{"formula": "SiO2 (amorphous, 4.1 surface OH per nm²)", "case": "intact adsorbed Zr(NEtMe)4, adsorbed at a surface density of 0.69 × 10¹⁴ per cm²", "xc": "r2SCAN on r2SCAN+rVV10 geometries", "remark": "one small patch, and a learned potential made the glass; the surface is metastable, as it has a lower form; at best metastable, as a reacted form is lower", "vacuum level (VL) shift due to the adsorbate, referenced to the adsorbate-free surface [eV]": -0.90}
{"formula": "hydroxylated α-Al2O3(0001) surface with 15.3 bridging OH groups per nm²", "case": "adsorbed product of the step O-H* + AlMe3 → O-AlMe2* + CH4, adsorbed at a surface density of 0.73 × 10¹⁴ per cm²", "xc": "r2SCAN on r2SCAN+rVV10 geometries", "remark": "the product may have lower forms", "vacuum level (VL) shift due to the adsorbate, referenced to the adsorbate-free surface [eV]": 0.88}
{"formula": "bare Si(100), with buckled dimers (p(2×2))", "case": "intact adsorbed SiMe3(OMe), coverage 0.85 per nm²", "xc": "r2SCAN on r2SCAN+rVV10 geometries", "remark": "at best metastable, as a reacted form is lower", "vacuum level (VL) shift due to the adsorbate, referenced to the adsorbate-free surface [eV]": -1.30}
{"formula": "β-Si3N4(0001) with 6.0 NH2 and 6.0 NH per nm²", "case": "adsorbed product of the step N-H* + N-SiHCl2* → (N)2SiHCl* + HCl (earlier: SiHCl3 binds at N-H and loses Cl as HCl), coverage 0.67 per nm²", "xc": "r2SCAN on r2SCAN+rVV10 geometries", "remark": "the product may have lower forms", "vacuum level (VL) shift due to the adsorbate, referenced to the adsorbate-free surface [eV]": 0.52}
{"formula": "Si0.5Ge0.5(100)-p(2×2) (clean, asymmetric-dimer model)", "case": "intact adsorbed pyridine, adsorbed at a surface density of 0.82 × 10¹⁴ per cm²", "xc": "r2SCAN on r2SCAN+rVV10 geometries", "remark": "one random arrangement of the alloy", "vacuum level (VL) shift due to the adsorbate, referenced to the adsorbate-free surface [eV]": -1.29}
{"formula": "clean (-111) face of HfO2 in the monoclinic phase", "case": "intact adsorbed MoF6, adsorbed at a surface density of 0.76 × 10¹⁴ per cm²", "xc": "r2SCAN on r2SCAN+rVV10 geometries", "remark": "at best metastable, as a reacted form is lower", "vacuum level (VL) shift due to the adsorbate, referenced to the adsorbate-free surface [eV]": 0.45}
{"formula": "bare monoclinic ZrO2(-111)", "case": "reacted SiMe3(NHSiMe3) (split into C3H9Si (on O) and C3H10NSi (on Zr)), coverage 0.75 per nm²", "xc": "r2SCAN on r2SCAN+rVV10 geometries", "remark": "other products may be lower", "vacuum level (VL) shift due to the adsorbate, referenced to the adsorbate-free surface [eV]": -0.50}